Computed values

bare Mo(110) versus amorphous HfO2 with 6.7 OH per nm², initial uptake of MoCl5 after the inhibitor butanal (100 Pa; a full layer wherever it stays), precursor at 10 Pa by transition-state theory on r2SCAN+rVV10 (no better than guessing on published processes) (remark: this method missed its lab check on sticking probabilities; first steps on ideal surfaces, not a film's selectivity; one patch of a glass that a learned potential made; the limits are for a further step that takes 1 s or no time; this approach missed its lab check on selectivity; uptake on HfO2 is rough; uptake on Mo(110) is rough) => lower bound on log10(r_uptake on Mo(110) / r_uptake on HfO2) at 400 °C -2.6, lower bound on log10(r_uptake on Mo(110) / r_uptake on HfO2) at 550 °C -5.4, upper limit of log10(R_Mo(110)/R_HfO2) for uptake at 400 °C -1.5, upper limit of log10(R_Mo(110)/R_HfO2) for uptake at 550 °C -2.0